{"compound": "α-cristobalite SiO2(101) surface with 4.9 single silanol groups per nm²", "system": "C atom (in C12H15HfO; bonded to 3 C and Hf; one of 2 alike) of the adsorbed product of the step O-Hf(MeCp)2(OMe)* + H2O + H2O → O-Hf(MeCp)2(OH)* + MeOH + H2O (earlier: Hf(MeCp)2Me(OMe) binds at O-H and loses Me as CH4), θ = 0.61 nm⁻²", "method": "r2SCAN ΔSCF on r2SCAN+rVV10 geometries", "remark": "its lab check passed, but had no case like this; the product may have lower forms", "core-level C 1s binding energy (from the vacuum level of the adsorbate-free surface, calibrated to one measured line) [eV]": 290.51}